Calculated properties

trigonal ordered Ta0.5Nb0.5N (P3m1) by LAK → N(E) within ~0.2 eV of EF 0.208 states/eV per atom
monoclinic Ba2SbGeAs (P21/m), with the lattice vectors of Ba2SbSnAs by DFT (r2SCAN) (remark: doubtful) → N(E) within ~0.2 eV of EF 0.089 states/eV per atom
hexagonal AgCu2 (P63/mmc) by hybrid DFT (HSE06) → N(E) within ~0.2 eV of EF 0.199 states/eV per atom
tetragonal RhTi, biaxially strained by +1% in the (001) plane by AM05 → N(E) within ~0.2 eV of EF 1.293 states/eV per atom, average Fermi velocity 3.471 10⁵ m/s
hexagonal VSe (vanadium monoselenide) (P63/mmc) by DFT (LDA) (remark: not the ground state) → N(E) within ~0.2 eV of EF 1.200 states/eV per atom, average Fermi velocity 2.086 10⁵ m/s, near-EF spin polarization 63.48 %, highest spin magnetic moment among all atomic sites 2.039 μ_B
tetragonal Al3Mo2 (I4/mmm), at p = 3 GPa by DFT-PBEsol → N(E) within ~0.2 eV of EF 0.535 states/eV per atom
tetragonal HgNiPt4 (P4/mmm), with the lattice vectors of Pt4NiZn by MGGAC → N(E) within ~0.2 eV of EF 0.519 states/eV per atom, near-EF spin polarization -26.66 %, highest spin magnetic moment among all atomic sites 0.999 μ_B
D1a Ni4W, uniaxial [110] strain of +1.2% by DFT (r2SCAN) → N(E) within ~0.2 eV of EF 0.858 states/eV per atom, total energy per atom referenced to zero strain 1.073 meV per atom, tension-positive uniaxial stress 2.762 GPa